DFT results

beta-Ti3Au in Pm-3n, Mo_Ti, 1-in-24 replacement
functional: r²SCAN
unit-cell parameter a: 5.079 Å
⟨d⟩ from the doped site to its 14 NNs: 2.942 Å
lattice volume change on a per-atom basis: -0.300 %

TaPd2 in Immm, Mn_Pd, 1-in-18 replacement
functional: r²SCAN
unit-cell parameter a: 2.849 Å
lattice constant b: 3.876 Å
lattice constant c: 8.445 Å
⟨d⟩ from the doped site to its 12 NNs: 2.797 Å
lattice volume change on a per-atom basis: 0.056 %